{"compound": "monoclinic AsGeHRb2", "space_group": "P21/m, #11", "method": "PET-MAD-S 1.6 (machine-learned potential)", "ΔE_f [eV/atom]": -0.40}
{"compound": "rhombohedral CdLa2MnO6", "space_group": "R3, #146", "system": "R3 ordering, 57% unlike pairs", "method": "HISS", "magnetic moment [μ_B/atom]": 0.30}
{"compound": "tetragonal FeGa5Os4", "space_group": "P4/mmm, #123", "system": "+1.6% (110) biaxial strain", "method": "r²SCAN", "magnetic moment [μ_B/atom]": 0.22}
{"compound": "HfS6Sn2", "system": "ultrathin sheet, biaxial strain ε_∥ = +1.2%", "method": "SCAN", "electron affinity [eV]": 5.68}
{"compound": "tetragonal Au7CoSi2", "space_group": "I4/mmm, #139", "method": "LDA", "magnetic moment [μ_B/atom]": 0.19}
{"compound": "Pt7Ag", "space_group": "Fm-3m", "method": "HSE", "softest optical mode frequency at q = 0 (negative if unstable) [cm⁻¹]": 86.99}
{"compound": "tetragonal AgAlIn4Se8", "space_group": "P-42m, #111", "method": "HSE03", "remark": "doubtful", "m_h* (harmonic average over directions) [m_0]": 0.996}
{"compound": "NbVO5", "space_group": "P4/nmm", "method": "PET-MAD-S 1.6 (machine-learned potential)", "mean atomic volume [Å³ per atom]": 13.5}
{"compound": "trigonal Cd4Mg4S7Se", "space_group": "P3m1, #156", "method": "HSE", "theoretical band gap E_g [eV]": 2.83}
{"compound": "monoclinic Hf2MoO8Ti", "space_group": "C2/m, #12", "method": "GGA-PBEsol", "ΔE_f [eV/atom]": -3.01}
{"compound": "hexagonal CIn2Pb", "space_group": "P63/mmc, #194", "system": "same cell size and shape as In2SnC", "method": "BEEF-vdW", "density of states within about 0.2 eV of the Fermi energy [states/eV per atom]": 0.315}
{"compound": "trigonal Ag2GaInO4", "space_group": "P-3m1, #164", "method": "r²SCAN", "unit cell dimension a [Å]": 3.134, "cell parameter along the c axis [Å]": 12.59, "mass per unit volume [g/cm3]": 7.200, "avg. NN distance r_NN [Å]": 2.079}
{"compound": "monoclinic C5H4O3", "space_group": "P21/c, #14", "system": "at 2 GPa", "method": "r²SCAN+D3(BJ)", "m_h* (harmonic average over directions) [m_0]": 6.629}
{"compound": "tetragonal AuMgPdTa", "space_group": "P4mm, #99", "method": "RPA@r²SCAN", "ΔE_f [eV/atom]": -0.35}
{"compound": "AuNi2InSn4", "space_group": "P-3m1", "method": "HSE12", "density of states within about 0.2 eV of the Fermi energy [states/eV per atom]": 0.331}
{"compound": "rhombohedral AlLiO2", "space_group": "R3m, #160", "method": "vdW-DF2", "theoretical lowest direct band-gap energy E_dir [eV]": 1.960}
{"compound": "Fe5GaAl4", "space_group": "P4/mmm", "method": "SevenNet-l3i5 (machine-learned potential)", "mean atomic volume [Å³ per atom]": 11.9}
{"compound": "PdNb2Te6", "space_group": "C2/m", "system": "-4.5% uniaxial strain along [010]", "method": "rVV10", "density of states within about 0.2 eV of the Fermi energy [states/eV per atom]": 0.258, "energy difference ΔE with respect to the unstrained lattice [meV per atom]": 15.46, "σ_uniaxial (tensile > 0) [GPa]": -4.189}
{"compound": "orthorhombic CoMoRuW", "space_group": "Pmm2, #25", "method": "OFR2", "density of states within about 0.2 eV of the Fermi energy [states/eV per atom]": 1.050, "average Fermi velocity [10⁵ m/s]": 3.529}
{"compound": "monoclinic Hg2MgS3", "space_group": "Cm, #8", "method": "GGA-PBEsol", "remark": "doubtful: it relaxed to a cell whose proportions differ from the given one's by over 8%", "B_0 [GPa]": 59}
{"compound": "orthorhombic FeLiMgO3", "space_group": "Imm2, #44", "system": "+0.75% strain applied along the [001] axis", "method": "SCAN", "magnetic moment [μ_B/atom]": 0.00}
{"compound": "ordered Hf0.75Ti0.25S2", "system": "ultrathin sheet, biaxial strain ε_∥ = -3%", "method": "r²SCAN", "energy difference ΔE with respect to the unstrained lattice [meV per atom]": 23.19, "mean in-plane stress (σ_xx + σ_yy)/2 (negative in compression) [N/m]": -3.530}
{"compound": "rhombohedral Ga2HfMgO6", "space_group": "R3, #146", "method": "HSE", "unit cell dimension a [Å]": 5.128, "cell parameter along the c axis [Å]": 13.79, "mass per unit volume [g/cm3]": 6.953, "avg. NN distance r_NN [Å]": 1.947, "smallest first-neighbour distance of magnesium [Å]": 2.058, "longest Mg bond length in the first coordination shell [Å]": 2.139}
{"compound": "tetragonal Al3FeIr4", "space_group": "P4/mmm, #123", "method": "r²SCAN", "B_0 [GPa]": 252}
{"compound": "rhombohedral Hf5Se3Zr", "space_group": "R3, #146", "method": "HSE", "mean atomic volume [Å³ per atom]": 21.1}
{"compound": "tetragonal SSiU", "space_group": "P4/nmm, #129", "system": "+0.8% (001) biaxial strain", "method": "HISS", "magnetic moment [μ_B/atom]": 0.66}
{"compound": "rhombohedral CaCl6Rh", "space_group": "R-3, #148", "method": "SevenNet-l3i5 (machine-learned potential)", "ΔE_f [eV/atom]": -1.18}
{"compound": "monoclinic MoO6Sr3", "space_group": "P21/c, #14", "method": "N12", "theoretical lowest direct band-gap energy E_dir [eV]": 2.486}
{"compound": "triclinic C23H12F3NO6Te4", "space_group": "P-1, #2", "method": "optB88-vdW", "theoretical lowest direct band-gap energy E_dir [eV]": 0.856}
{"compound": "orthorhombic PdZn4", "space_group": "Immm, #71", "method": "GGA-PBEsol", "remark": "without LO-TO splitting", "highest optical phonon frequency at Γ [cm⁻¹]": 194}
{"compound": "monoclinic GaIn3PdSr", "space_group": "Cm, #8", "system": "-0.5% strain applied along the [010] axis", "method": "PET-OMAD-S (machine-learned potential)", "energy difference ΔE with respect to the unstrained lattice [meV per atom]": 0.092, "σ_uniaxial (tensile > 0) [GPa]": -0.248}
{"compound": "monoclinic Hg2MgTe6Zn3", "space_group": "Cm, #8", "method": "HSE06@PBE", "theoretical band gap E_g [eV]": 1.23}